Simulation summary

Zr3Al2O in P4132 by Boltzmann equation in r²SCAN (remark: without scattering by electrons; metallic, and in good metals electrons carry most of the heat; the lattice part leaves out scattering by electrons, so may be too high) -> anisotropy factor κ_lat(max)/κ_lat(min) at T = 600 K from the BTE with the r2SCAN meta-GGA 1.00, smallest eigenvalue of the κL tensor at 600 K (r2SCAN-BTE) 4.80 W/m·K, lattice thermal conductivity (κxx + κyy + κzz)/3 at 600 K in r2SCAN 4.8 W/m·K